Simulation summary

hexagonal Mg3Y3Cu2Ga (P-62m), lithium on the magnesium site (Li_Mg), substituted fraction x = 1/9 / HSE / density of states within about 0.4 eV of the Fermi level 0.571 states/eV per atom
tetragonal Ca4Sn2N (I4_1/amd) / HSEsol / density of states within about 0.4 eV of the Fermi level 0.398 states/eV per atom
triclinic Au5Cu2InSn8 (P-1) / SG4 / density of states within about 0.4 eV of the Fermi level 0.385 states/eV per atom
tetragonal IrPdNi2Si2 (P4mm) / vdW-DF3-opt1 / density of states within about 0.4 eV of the Fermi level 0.391 states/eV per atom
trigonal MgZrPd (P31m), niobium on the zirconium site (Nb_Zr), substituted fraction x = 1/9 / HISS / density of states within about 0.4 eV of the Fermi level 0.613 states/eV per atom
rhombohedral MnFe4Co3 (R-3m), lithium on the manganese site (Li_Mn), substituted fraction x = 1/4 / GGA-PBEsol / density of states within about 0.4 eV of the Fermi level 0.792 states/eV per atom / spin polarisation near the Fermi level 15.50 % / net spin moment of the cell 65.5 μB / largest spin moment on one atom 2.666 μB
orthorhombic NbRh (Pmma), indium on the niobium site (In_Nb) (site 1 of 2), substituted fraction x = 1/12 / GGA-PBEsol / density of states within about 0.4 eV of the Fermi level 0.858 states/eV per atom
NbV5Mo2 (I4/mmm), neutral V vacancy (next to 8 V), 32-atom cell / HSE12 / density of states within about 0.4 eV of the Fermi level 0.876 states/eV per atom
cubic TaCr2 (Fd-3m), gold on the chromium site (Au_Cr), substituted fraction x = 1/16 / HSE03 / density of states within about 0.4 eV of the Fermi level 0.672 states/eV per atom
trigonal Sc3ZnAl3Ge2 (P31m), neutral germanium-site vacancy (V_Ge), supercell size: 27 atoms / HSE / density of states within about 0.4 eV of the Fermi level 0.409 states/eV per atom
rhombohedral La3RuIn (R3c), magnesium on the indium site (Mg_In), substituted fraction x = 1/6 / HSE / density of states within about 0.4 eV of the Fermi level 0.590 states/eV per atom
hexagonal ScZn2 (P6_3/mmc), neutral scandium-site vacancy (V_Sc), supercell size: 36 atoms / DFT-LDA / density of states within about 0.4 eV of the Fermi level 0.794 states/eV per atom
monoclinic SnPtS3Te (Cm) / rVV10 / density of states within about 0.4 eV of the Fermi level 0.233 states/eV per atom
Cu10Sn3 (P63/m), Bi substituting for Sn, 1 in 6 / vdW-DF-C09 / density of states within about 0.4 eV of the Fermi level 0.245 states/eV per atom
tetragonal La4SbTe7 (P-4m2), neutral tellurium-site vacancy (V_Te) (site 3 of 5), supercell size: 24 atoms / WC / density of states within about 0.4 eV of the Fermi level 0.180 states/eV per atom
hexagonal Mg3Sc3Rh2 (P-62m), hafnium on the scandium site (Hf_Sc), substituted fraction x = 1/9 / HSE / density of states within about 0.4 eV of the Fermi level 0.504 states/eV per atom
tetragonal CuO (P4_2/mmc), sulfur on the oxygen site (S_O), substituted fraction x = 1/16 / HSE (remark: doubtful: a missing or small moment may come from starting with too little spin, or none) / density of states within about 0.4 eV of the Fermi level 0.380 states/eV per atom
CuAl2-type AgIn2 / DFT-LDA / density of states within about 0.4 eV of the Fermi level 0.397 states/eV per atom
tetragonal Co3PtAl4 (P4/mmm), rhodium on the cobalt site (Rh_Co) (site 3 of 3), substituted fraction x = 1/12 / GGA-PBEsol / density of states within about 0.4 eV of the Fermi level 0.464 states/eV per atom
cubic Rh7Ni (Fm-3m), neutral nickel-site vacancy (V_Ni), supercell size: 32 atoms / GGA-PBEsol / density of states within about 0.4 eV of the Fermi level 1.419 states/eV per atom / spin polarisation near the Fermi level -3.50 % / net spin moment of the cell 7.086 μB / largest spin moment on one atom 0.865 μB
rhombohedral SrCr4Se8 (R-3m), vanadium on the chromium site (site 1 of 2), substituted fraction x = 1/8 / r²SCAN / density of states within about 0.4 eV of the Fermi level 0.329 states/eV per atom / spin polarisation near the Fermi level 72.21 % / net spin moment of the cell 19.54 μB / largest spin moment on one atom 2.977 μB
cubic Ti3HfCN3 (Pm-3m), tin on the hafnium site (Sn_Hf), substituted fraction x = 1/4 / mBEEF / density of states within about 0.4 eV of the Fermi level 0.380 states/eV per atom
tetragonal MoPd9Ag2 (P4/mmm), platinum on the palladium site (Pt_Pd) (site 1 of 4), substituted fraction x = 1/18 / WC / density of states within about 0.4 eV of the Fermi level 0.993 states/eV per atom
orthorhombic Nb4GaTe6Se2 (Imm2), neutral tellurium antisite on the selenium site (Te_Se), supercell size: 26 atoms / HSE (remark: doubtful: the average over energy may be far from the value at the Fermi level itself, and can even change the other way) / density of states within about 0.4 eV of the Fermi level 0.278 states/eV per atom